First-principles data

We ran r2SCAN with independent particles and HSE06's gap, at 589 nm on rutile TiO2 in P4_2/mnm, tetragonal and found that its birefringence at 589 nm (if below the direct band gap) is 0.202 and its real part of the refractive index at 589 nm (provided the direct gap exceeds the photon energy) is 2.57.